We ran r2SCAN+rVV10 with HSE06 band edges on P-43m Cu3NbSe4(100) on Fd-3m C(100) and found that its VBO (Cu3NbSe4 − C) is 0.45 eV and its CBO (Cu3NbSe4 − C) is -2.71 eV.